Calculated properties

At the rev-vdW-DF2 level, Ir3Rh3Pt2Al8 [C2/m] (remark: doubtful: it includes the strain energy of another functional's geometry) shows an energy relative to the Fmm2 order with 57% unlike pairs of -5.132 meV/atom.